First-principles data

## (Li, Hf)-codoped w-GaN with Li on 12.5% and Hf on 25% of cation sites, no applied stress, one quasirandom Ga30Hf12Li6N48 supercell, single-domain homogeneous reversal by way of the h-BN-type structure
DFT-PBEsol results
remark: not checked against measurements
polarization reversal barrier: 132.1 meV per formula unit
ΔE between final and initial polarization states, E_final − E_initial, with dopants kept on their original sites: -2.6 meV per formula unit
½ΔP on switching, c-axis component: 110.4 μC cm⁻²

## 2H-WSe2 [P6_3/mmc], nitrogen-nitrogen pair (NSe–NSe), 2H polytype, at the measured lattice, charge 0, Cs symmetry, local vibrational mode: the 7th highest of 8, mostly of atoms other than the defect's N and N, in a phonon gap
DFT (r2SCAN) results
kinetic energy fraction of the mode localised on the 3rd largest contributor of the 3 W neighbours at 2.02 Å from the defect N: 0.06

## ZB GaAs, tungsten at an interstitial site (W_i), charge +2, spin 1, about C3v symmetry, nucleus: Ga with 4 As at 2.38 to 2.53 Å and 1 W at 2.69 Å, 2.69 Å from the atom with the most spin, mean of 3 alike
PBEsol on HSE06 geometries results
∫(ρ↑ − ρ↓) dV over the atom's Voronoi cell: 0.035 electrons

## ethylenediamine-promoted aqueous Si-C bond breaking by H2O in the Si(OH)2F-CH3 cluster model of low-k carbon-doped oxide, 3 additional explicit water molecules, 1 M etchant, associative mechanism
r2SCAN-D4/SMD//B3LYP-D4 results
remark: this method missed its lab check; the change with temperature is unreliable
log10 of the per-bond transition state theory rate in s⁻¹ at 80 °C in 1 M etchant: -5.7

## interstitial H near the interface of SiO2 on relaxed Si0.25Ge0.75(001), in the Si0.25Ge0.75, 8.6 Å from interface 1, relaxed at charge +1 with bonds to 1 Ge + 1 Si and at charge -1 with bonds to 1 Si
HISS results
remark: one site in one model; the same calculation in HSE06 missed its lab check
Fermi level position above the Si0.25Ge0.75 VBM where the stable charge state changes between +1 and -1: 0.57 eV

## 4H-SiC, scandium-magnesium pair (ScSi–MgSi), 4H polytype, charge -1, spin 1, on the hexagonal site of Si and the quasi-cubic site of Si, about C1 symmetry, nucleus: C with 2 Si at 1.80 to 1.81 Å, 1 Mg at 2.09 Å and 1 Sc at 2.10 Å, with the most spin
PBEsol on HSE06 geometries results
remark: the ground state is unsure
¹³C isotropic hyperfine parameter a_iso: 16.2 MHz
axial component b of the carbon-13 hyperfine tensor (A∥ = a + 2b): 20.2 MHz
∫(ρ↑ − ρ↓) dV over the atom's Voronoi cell: 0.453 electrons

## the aqueous cleavage of the Sn-N bond of SnF3-NHSn(OH)3 (a cluster model of the oxidised surface of a nitride of Sn) by HF2⁻, 3 further explicit waters, etchant at 1 mol/L, a path on which the metal first binds the new group
LC-ωPBE-D3(BJ)/SMD//B3LYP-D4 results
remark: this method missed its lab check; the change with temperature is unreliable; the metal has fewer neighbors than in many solids, so may react far more easily than its film; the metal may hold too few waters; ωB97M-V's barriers on metals are below measured ones; forms with a further bridge, which can be much lower, were left out
log10 of the per-bond transition state theory rate in s⁻¹ at 80 °C in 1 M etchant: -4.5

## a-In-Ga-O (cation ratio In:Ga = 3:1), O atom (neighbours In at 2.09 Å (which has 5 O), In at 2.14 Å (6 O), In at 2.20 Å (6 O), In at 2.31 Å (6 O)), pristine, quenched model 8, 1 eV broadening, energies calibrated against the measured ZnO peak
r2SCAN with half a core hole results
remark: not checked against measurements; a learned potential made the glass
O K-edge σ_abs at peak 1 of 3: 1.22 Mb
X-ray absorption cross-section σ at the 2nd of 3 O K-edge peaks: 1.05 Mb
absolute height of the 3rd of 3 oxygen K-edge absorption peaks: 1.02 Mb

## NbI5 + SiH(CH3)3 → NbHI4 + SiI(CH3)3 (gas-phase ligand exchange)
ωB97M-V//ωB97X-D3(BJ) results
remark: not checked against measurements
enthalpy change of the reaction at 298 K: -31.9 kJ mol⁻¹
molar Gibbs energy change on reaction at 100 °C and a pressure of 1 bar: -35.6 kJ mol⁻¹
molar Gibbs energy change on reaction at 200 °C and a pressure of 1 bar: -37.0 kJ mol⁻¹
molar Gibbs energy change on reaction at 300 °C and a pressure of 1 bar: -38.6 kJ mol⁻¹
molar Gibbs energy change on reaction at 400 °C and a pressure of 1 bar: -40.2 kJ mol⁻¹

## non-crystalline Ga2O3, O atom (bonded to 3 Ga; 3.69 Å from the defect) (the higher in coupling of 2 such) at interstitial H (charge -1; as H on metal; nearest metals Ga at 1.5 Å, Ga at 2.6 Å, Ga at 3.4 Å, Ga at 3.4 Å and Ga at 3.5 Å)
LAK on r2SCAN geometries results
remark: such values missed their lab check; a learned potential made the glass; usually not the lowest form at this charge
oxygen-17 quadrupolar coupling C_Q: 6.02 MHz

## Si(100)-(2×1), with one Cl on each dimer atom, surface Cl atom (bonded to Si of the adsorbate; 1.7 Å above the adsorbate-free surface's top heavy atom) beside reacted SiH2 (turned into ClH2Si (with Cl from the slab, on Si)), coverage 0.85 per nm²
PBEsol ΔSCF on r2SCAN+rVV10 geometries results
remark: its lab check passed, but had no case like this; other products may be lower
Cl 2p3/2 binding energy (referenced to the vacuum level of the adsorbate-free surface, calibrated to one measured line): 204.75 eV

## fluorinated bixbyite Y2O3(111), with 3.1 bridging F per nm², after adsorbing 3.1 HF per nm², removal of one surface atom as YF3(g), 1.94 nm² cell
r2SCAN+rVV10 results
remark: not checked against measurements; a rebuilt layer, which a real surface needn't reach; an upper bound
ΔE_removal at the most favorable site found, with any ligands drawn from the surface: 8.08 eV

## amorphous phase of In-Ga-Zn-O with 4:2:3 cation stoichiometry, O atom (bonded to 3 In and 1 Zn; 3.58 Å from the defect) at an O vacancy (charge 0; the missing O was bonded to 1 In, 1 Ga and 2 Zn; nearest metals Ga at 1.5 Å, Zn at 1.7 Å, Zn at 2.1 Å, In at 2.4 Å and Zn at 3.4 Å)
HSE06 on r2SCAN geometries results
remark: such values missed their lab check; a learned potential made the glass
oxygen-17 quadrupolar coupling C_Q: -2.35 MHz

## initially bare Pd(100), after adsorbing 19.8 Cl per nm², 1.21 nm² cell
r2SCAN+rVV10 results
remark: a rebuilt layer, which a real surface needn't reach; its electronic state is in doubt; r2SCAN+rVV10's magnetism here may be an artefact
mean Bader charge before the modification, lifted surface Pd bonded to 4 Cl of the added atoms: -0.03 e
mean Bader charge on the modified surface, lifted Pd bonded to 4 added Cl: 0.68 e
avg. d(Pd–Pd) of intact backbonds before modification (lifted surface Pd bound to 4 added Cl): 2.750 Å
post-modification mean bond distance of intact back bonds to Pd for lifted surface Pd coordinated by 4 added Cl: 3.369 Å

## bare α-Al2O3(1-102), etch step CHF3(g) → CHF2 (on 1 Al and 1 O) + F (on 1 Al) (CHF3 breaking its C-F bond), 1.22 nm² cell
HSE06-D3(BJ)//r2SCAN+rVV10 results
remark: not checked against measurements
adsorption energy ΔE_ads of the unreacted species (more negative = more strongly bound): -0.65 eV
product energy relative to the separated reactants: -1.65 eV

## α-cristobalite SiO2(101) surface with 4.9 single silanol groups per nm², band of the C-C stretch of CH3 bonded to C (one mode per cell) at the reacting site after the step O-SiMe3* + ZnEt2 → O-ZnEt* + SiMe3Et (earlier: SiMe3(NMe2) binds at O-H and loses NMe2 as HNMe2), cell area 1.6 nm²
r2SCAN+rVV10 results
remark: the product may have lower forms
mean bond distance of the stretching bonds: 1.534 Å
longitudinal interatomic force constant (Cartesian IFC) of the bond: 17.6 eV/Å²
portion of the band attributable to the stated motion: 69 %

## zinc-blende AlAs, hydrogen-carbon pair (H_i–C_As), charge -2, C2v symmetry, local vibrational mode: the 6th highest of 14
DFT (r2SCAN) results
harmonic vibrational frequency: 543 cm^-1
harmonic frequency with ¹³C substituted for ¹²C at the defect C atom: 526 cm^-1

## HfS2 monolayer on a polar single-layer CuGaP2Se6 substrate, commensurate √3×√3 on 1×1 cells, rotated by 30°, strain applied to the polar layer, as its dipole turns from pointing away from HfS2 to pointing at it
rev-vdW-DF2 with spin-orbit coupling results
remark: not checked against measurements
VBO change (HfS2 edge minus polar-layer edge): -0.248 eV
change in conduction band alignment (CBM of HfS2 referenced to the polar layer's CBM): -0.288 eV
mean electrostatic potential shift Δφ at the atoms of HfS2 minus that at the atoms of the polar layer: 0.258 V

## reactant complex of the gas-phase abstraction Ru(CH3)Cp(CO)2 + CH3 → Ru(CH2)Cp(CO)2 + CH4, S = 1/2
ωB97M-V//ωB97X-D3(BJ) results
remark: not checked against measurements
H − H(separated reactants) at 298 K: -1.1 kJ mol⁻¹

## WO(C2H5)F3 + Zn(C2H5)2 → WO(C2H5)2F2 + Zn(C2H5)F (gas-phase ligand exchange)
transition-state theory with Eckart tunneling on r2SCAN-D4//ωB97X-D3(BJ) results
remark: not checked against measurements; overstated, as the saddle lies below the reactants
log10(k∞/cm³ molecule⁻¹ s⁻¹) at 100 °C: -15.5
log10(k∞/cm³ molecule⁻¹ s⁻¹) at 200 °C: -15.7
log10(k∞/cm³ molecule⁻¹ s⁻¹) at 300 °C: -15.8
log10(k∞/cm³ molecule⁻¹ s⁻¹) at 400 °C: -15.8

## reconstruction of clean monoclinic HfO2(001) in which S was then put in place of O at 8.5 per nm², recoil ejection of HfS from the surface, 15.58 eV outward normal kick, whole HfS moiety with shared ligands, anchored by 2 Hf-O, 3 Hf-S and 1 S-Hf bonds, Hf 1.38 Å below the highest atom, 1.06 nm² cell, 0 K, 1 trajectory
r2SCAN molecular dynamics results
potential energy change at 14.91 fs: 1.67 eV
potential energy change at 30.39 fs: 3.05 eV
potential energy change at 47 fs: 4.45 eV
potential energy change at 61.85 fs: 5.75 eV
potential energy change at 82.85 fs: 7.10 eV
potential energy change at 103.84 fs: 8.12 eV

## In substituted at the Nb position in non-crystalline NbN, averaged over sites
PBEsol on r2SCAN geometries results
remark: not checked against measurements; a learned potential made the glass
substitution energy relative to bulk In and bulk Nb: 3.52 eV

## solid PbF2 [Fm-3m], etch reaction PbF2(s) + pyridine(g) → PbF2(py)(g) (py = pyridine)
ωB97M-V//r2SCAN+rVV10 results
remark: only r2SCAN+rVV10 has a lab check's verdict
overall energy of reaction per atom etched: 1.59 eV

## hydroxylated monoclinic ZrO2(-111), with 4.5 bridging OH per nm², surface Zr atom (bonded to 6 O, and to N of the adsorbate; 1.3 Å below the adsorbate-free surface's top heavy atom) beside intact adsorbed SiH(NMe2)3, coverage 0.75 per nm²
r2SCAN+rVV10 results
remark: a bond of the surface opens
minimum Zr–O bond length: 2.04 Å
longest Zr–O bond length: 2.23 Å
bond length between surface Zr and adsorbate N: 2.61 Å

## amorphous phase of In-Ga-Zn-O with 3:2:1 cation stoichiometry, In atom (bonded to 5 O; 2.64 Å from the defect) at an O vacancy (charge +2; the missing O was bonded to 4 In; nearest metals In at 2.4 Å, In at 2.4 Å, In at 2.6 Å, In at 2.7 Å and Ga at 3.3 Å)
LAK on r2SCAN geometries results
remark: such values missed their lab check, which had only other elements; a learned potential made the glass; includes a lasting rearrangement of the glass
nuclear quadrupole interaction constant C_Q(¹¹⁵In): 231 MHz

## a-Ga-Zn-O (cation ratio Ga:Zn = 1:5), Zn atom (with a share of the trapped electrons; neighbours O at 2.01, 2.08 and 2.25 Å; nearest metal Zn at 2.52 Å; 2.78 Å from the defect) at interstitial H (charge -1; as a hydroxyl; nearest metals Zn at 2.5 Å, Zn at 2.5 Å, Zn at 2.8 Å, Zn at 2.9 Å and Ga at 3.0 Å)
DFT (r2SCAN) results
remark: not checked against measurements; a learned potential made the glass; metals trap two of the electrons, and in HSE06 such forms are almost never as stable as charge +1; includes a lasting rearrangement of the glass; without the cell's charged background, about 0.2 eV higher per unit of positive charge; with the core hole its sign may differ
initial-state Zn 1s core-level binding energy shift relative to the Zn average in the defect-free film: 1.15 eV
initial-state Zn 1s core-level binding energy shift relative to the same atom in the defect-free structure: 1.32 eV

## an N vacancy near the interface of HfO2 on GaN(0001), 1.5 Å into the GaN from interface 1, the Ga face, (0001), of GaN against HfO2, total charge +2, reaction: H in the N vacancy → the vacancy + H on a nearby anion
r2SCAN + harmonic transition-state theory results
remark: one path at one site in one model; an end point may not be fully relaxed; the products have a lower arrangement; only H's modes are counted; no tunnelling; not checked against measurements
ratio of reverse rate constants for H and D, kr(H)/kr(D), at 125 °C: 4.4
ratio of reverse rate constants for H and D, kr(H)/kr(D), at 400 °C: 2.5

## hydroxylated hexagonal La2O3(0001), with 10.0 OH per nm², O atom (in C5H7O2; bonded to C, and to La of the surface) of reacted acetylacetone (enol) (split into C5H7O2 (on La) and H (on O)), coverage 0.83 per nm²
r2SCAN ΔSCF on r2SCAN+rVV10 geometries results
remark: its lab check passed, but had no case like this; one of several forms of this termination; the surface is metastable, as it has a lower form; other products may be lower; a little less sure, as it converged slowly
O 1s binding energy (referenced to the vacuum level of the adsorbate-free surface, calibrated to one measured line): 535.09 eV

## single Ag adatom at a square-microfacet (A-type) step on the Rh(111) surface
transition-state theory on r2SCAN+rVV10 with PBEsol's prefactor results
remark: this method missed its lab check on barriers; the slab's magnetism may be an artefact
intralayer hop rate per path on the terrace, 25 °C: 4.2e+10 s⁻¹

## V_O near the interface of amorphous Al2O3 deposited on monolayer MoS2, 3-coordinate site (bonded to Al) in a-Al2O3, 3.8 Å away from interface 2, electron chemical potential at the single-layer MoS2 VBM, O2 molecules as reservoir
r2SCAN+rVV10 results
remark: one site in one model; not converged with the cell's size; not checked against measurements
formation energy, charge state +1: 4.62 eV

## cation-codoped polar orthorhombic ZrO2 containing Mg (3.12% of cation sites) and Nb (6.25% of cation sites), zero external stress, single Zr29Nb2MgO64 SQS cell, concerted ferroelectric switching by O migration across the cation layers via Pbcm
r2SCAN+rVV10 results
mean anion displacement relative to the cations: 0.704 Å
effective anion charge averaged over the switching path: -2.01 e

## wurtzite GaN [P6_3mc], phosphorus-manganese pair (PN–MnGa), energetically preferred configuration in each charge state
hybrid DFT (HSE06) results
remark: not checked against measurements
relaxation volume of the defect with charge 0: 14.3 Å³
slope of the defect formation energy versus biaxial strain in the (001) plane (tensile positive) for charge state 0: -383 meV/%
strain derivative of the defect formation energy under uniaxial tension along [100], charge state 0: -130 meV/%